DFT results

crystal & system & functional & remark & result \\
\hline
gas-phase dissociative electron attachment e⁻ + BHMe2 → BHMe⁻ + CH3 & - & ωB97M-V//ωB97X-D3(BJ) & not checked against measurements & thermochemical threshold energy at 0 K 4.48 eV \\
clean bixbyite In$_2$O$_3$(111) & reaction In* + 3 HCl(g) + THF(g) → In vacancy holding 3 H + InCl3(THF)(g) at a top In atom (originally bonded to 5 O), 1.78 nm² cell & rev-vdW-DF2//r²SCAN+rVV10 & not checked against measurements; the last uptake includes an O atom's return to its site & overall reaction energy per atom removed -2.28 eV \\
the aqueous cleavage of the Sn-O bond of Sn(OH)3-OSn(OH)3 (a cluster model of SnO2) by HO2⁻ (keeping its O-O bond) & 3 further explicit waters, etchant at 1 mol/L, a path on which the metal first binds the new group & ωB97M-V/SMD//B3LYP-D4 & this method missed its lab check; the change with temperature is unreliable; the metal has fewer neighbors than in many solids, so may react far more easily than its film; the metal may hold too few waters; ωB97M-V's barriers on metals are below measured ones; forms with a further bridge, which can be much lower, were left out & Gibbs energy barrier at 80 °C (largest rise from the reactants or any minimum reached first) 38.1 kJ/mol; log10 of the Eyring rate per bond in s⁻¹ (80 °C, 1 mol/L of etchant) 7.2 \\
wz-GaN with a cation-site Sc concentration of 33.3% & (0001) film at +3% biaxial strain, one quasi-random Ga32Sc16N48 cell, lowest unconstrained path found for polarization reversal in 48 formula units & r2SCAN & not checked against measurements & switching barrier 62.0 meV per formula unit \\
HfO$_2$ in the antipolar Pbca structure, dual-substituted on the cation sublattice with 6.25% Sc and 6.25% Nb & stress-free, one quasi-random Hf28Sc2Nb2O64 cell & r²SCAN+rVV10 & - & effective coordination number of Sc 6.8; mean bond length of Sc 2.161 Å; effective coordination number of Hf 6.8; mean bond length of Hf 2.131 Å; effective coordination number of Nb 6.7; mean bond length of Nb 2.051 Å \\
elementary step AlF$_3$* + * → AlF$_2$* + F* on Mo(321) & - & rev-vdW-DF2 & this method puts whole depositions too far uphill & reaction energy (each species adsorbed separately) -0.17 eV \\
bare (0001) face of ruthenium & reaction Ru(tmm)(CO)3 → Ru(tmm)(CO)2* + CO* (Ru(tmm)(CO)3 = tricarbonyl(trimethylenemethane)ruthenium) at a full inhibitor layer of butanal (bound by butanal → C4H7O* + ½ H2; 3.8 per nm²), less one molecule per cell,, 1.57 nm² cell & rev-vdW-DF2//r²SCAN+rVV10 & not checked against measurements; the inhibitors move aside, over an unknown barrier & reaction energy (from the separated reactants to the adsorbed products) -1.32 eV \\
Ge substituting for W in free-standing monolayer 2H-WS$_2$ & - & r²SCAN+rVV10 & such values missed their lab check & transition level above valence band (+1/0) 0.08 eV; transition level below conduction band (+1/0) 1.89 eV; transition level relative to the vacuum level (+1/0) -5.87 eV; transition level above valence band (0/-1) 1.00 eV; transition level below conduction band (0/-1) 0.97 eV; transition level relative to the vacuum level (0/-1) -4.95 eV \\